{"compound": "HfSi₈Ti₂Zr", "space_group": "Amm2", "system": "(001)-plane biaxial strain: -2%", "method": "SCAN", "calculated VBM–CBM gap [eV]": 0.00}